In5As2Sb3 in I-4m2
functional: r²SCAN
remark: without LO-TO splitting
highest-frequency Γ mode without LO–TO splitting: 204 1/cm

δ-Cr
functional: HISS
calculated band gap: 0.00 eV
lab value: Cr (phase not stated): band gap = 0 eV (metallic, no gap)

ordered Mg0.5Cd0.5S0.25Te0.75 in Cm, under biaxial strain of -3.6% in the (001) plane, other dimensions fixed
functional: HSE
calculated band gap: 2.16 eV

MnB2 in P6_3/mmc, constrained to the WB2 lattice
functional: SevenNet-l3i5 (machine-learned potential)
lowest zone-centre optic mode frequency (negative when imaginary): -234.2 1/cm